According to PET-OMat-S (machine-learned potential), a neutral Ni vacancy defect (Vac_Ni) (6-fold site) in polydymite (Ni3S4) (supercell of 28 atoms, under nickel-rich conditions) has a formation energy E_f of 2.66 eV.

At the DFT-LDA level, a neutral Li vacancy defect (Vac_Li) in monoclinic LiGaSiO4 in C2/m, no. 12 (28 atoms per supercell, pure elements as reference) (remark: doubtful: it includes the strain energy of another functional's geometry) shows a formation energy E_f of 5.67 eV.